PBEsol gives W₃TaCsO₁₂ (P2₁3) a mass density of 6.36 g/cc and an energy relative to competing phases of -7 meV/atom.

r2SCAN predicts that a (011)-oriented surface of GaHgCa₂ (Pmc2₁) (remark: on the second side of (011), with the saddle 0.04 eV below the gas) has an Ea(NH₃(g) dissociative adsorption, r2SCAN) of 0.00 eV.

r2SCAN predicts that PrNb2Al20 (Fd-3m) has an atomic volume of 17.3 Å^3/atom.

r2SCAN gives AlNbB₄ (P6/mmm) a formation energy of -0.41 eV/atom.

r2SCAN gives RhB (rhodium monoboride) (P6̄m2) a K0 of 284 GPa.

HSE06 with spin-orbit coupling gives NaAgSnTe2 (Pnma) a minimum direct gap minus fundamental gap from HSE06 with spin-orbit coupling of 0.00 eV and a decrease in the HSE06 bandgap on including SOC of 0.12 eV.

r²SCAN+rVV10 predicts that Co₃BiC₉O₉ (P6₃mc) has a net magnetization of 0.00 Bohr magnetons per atom.

r²SCAN+rVV10 predicts that LiBiO₄H₂ (P2₁/c) has an atomic volume of 9.3 Å^3/atom.

r²SCAN+rVV10 gives Co4Ge3Sb6Se3 (R-3) a formation energy of -0.20 eV/atom.

r2SCAN gives GaAuMg (F4̄3m) a shear elastic modulus of 21.9 GPa and a Young's modulus (Y) of 60.2 GPa.

r²SCAN+rVV10 gives WTa₂Ti₃O₁₄ (P2₁/m) a shear elastic modulus of 58 GPa and a Young's modulus (Y) of 153 GPa.

r²SCAN+rVV10 predicts that Al₃AuAs₂Te₂ (P4̄m2) has a computed band-gap energy of 0.84 eV.

HSE06 gives ordered CsDySe₀.₅S₁.₅ (R3̄m) (remark: 4f levels left out) a computed minimum vertical gap between the valence and conduction bands of 2.80 eV and a computed band gap with SOC of 2.71 eV.

r2SCAN gives MgK₂Ge (Cmcm) (elements: metals) a lowest E_f (antisite pair) of 0.98 eV.

PBEsol predicts that Fe6Co3Sn7Ge2 (P6/mmm) has an atomic volume of 16.0 Å^3/atom.

r²SCAN+rVV10 predicts that Bi₁₅Ni₂₆S₁₆ (P1) has a formation energy of -0.30 eV/atom.

r²SCAN+U gives a (101)-oriented surface of HfCu₂O₄ (I4₁/a) a surface energy γ of 1.76 J/m².

r²SCAN+rVV10 gives InTaRu₂ (Fm3̄m) a net magnetization of 0.00 Bohr magnetons per atom.

HSEsol gives Pb₃Li₂Cl₈ (C2/m) (nonmagnetic calculation) a computed minimum vertical gap between the valence and conduction bands of 4.22 eV and a mass density of 4.19 g/cc.

HSEsol predicts that CrAl₁₆Pb₇Se₁₆S₁₆ (P2) has a mass density of 4.61 g/cc.

r2SCAN gives a (112̄1)-oriented surface of ReVSi₄ (P6₄22) (remark: may be polar) a surface energy γ of 2.04 J/m².

r²SCAN+rVV10 gives Sn2Ge3Si14 (C2221) an atomic volume of 21.9 Å^3/atom.

r2SCAN gives Ga₂Rh₃Nb (P4/mmm) an atomic volume of 14.2 Å^3/atom.

a search for surface states (r²SCAN) predicts that zinc silicate-III (remark: may differ on a face or cut of like energy) has a computed extent of unoccupied surface states into the band gap of 0.00 eV, a computed extension of filled surface states into the gap from the valence band edge of 0.38 eV and a computed total in-gap energy width of surface states of 0.38 eV.

a learned potential, on a structure that the potential relaxed and DFT didn't predicts that CoRe₁₀Si (Pmm2) has a MLIP-relaxed volume (no DFT relaxation) of 14.10 Å^3/atom, an E_f (MLIP energy and geometry, not DFT-relaxed) of -0.010 eV/atom and a MLP-predicted formation energy with respect to competing phases for a structure relaxed by the MLP only, without DFT of 83 meV/atom.

r2SCAN predicts that the (10-11) surface of Ta26C27 (R-3m) has a surface energy γ of 2.34 J/m².

r2SCAN gives WNdN₃ (Pca2₁) a formation energy of -1.15 eV/atom.

r2SCAN predicts that a (110)-oriented surface of Ti₃Al₃La₅O₁₈ (P1̄) has a surface energy γ of 1.35 J/m².

r2SCAN predicts that a (101)-oriented surface of chalcopyrite magnesium silicon nitride has a surface energy γ of 2.71 J/m².

r2SCAN gives ordered Hf₀.₂₅Zr₀.₇₅C (Cmmm) a formation energy of -1.02 eV/atom.

r2SCAN gives OsSi₂ (osmium disilicide) (Cmce) a shear elastic modulus of 135 GPa and a Young's modulus (Y) of 336 GPa.

PBEsol gives the (110) surface of Nb2MoO3 (P4/mmm) a surface energy γ of 2.45 J/m².